First-principles data

r²SCAN+rVV10 predicts that the reaction C2H2(g) → C2H2* (addition to dangling bonds; one C atom bonds to each site) at the two atoms of one dimer (bare Si and bare Si) on clean Si(001) 2×1 (cell cross-section 2.36 nm² parallel to the surface) has a distance between C and Si at the transition state, the shorter of two bonds the reaction forms of 2.00 Å, a TS bond distance C-Si, longer of the two bonds formed in the reaction of 3.02 Å and a lower bound on ν‡ (imaginary mode, absolute value) of 102 cm⁻¹.